Simulation summary

## N on O's site in amorphous InGaZnO4, at an O site originally bonded to Ga at 1.89 Å, Ga at 1.89 Å, In at 2.20 Å
HSE06 hybrid DFT results
remark: a learned potential made the glass; not checked against measurements, and a related check on crystals missed; the RPA puts such levels lower in energy; one site in one model
(+/-) defect level below the bottom of the conduction band: 0.65 eV

## Ir(111) at a terrace loading of 1.0 O/nm², etch step *IrO2 + *O → IrO3(g) (the Ir is an adatom, and takes O from the terrace), 1.02 nm^2 surface supercell
RPBE//r²SCAN+rVV10 results
remark: not checked against measurements; the open-shell product is less sure
E_rxn to the isolated products: 2.33 eV
desorption energy of the product molecule: 1.42 eV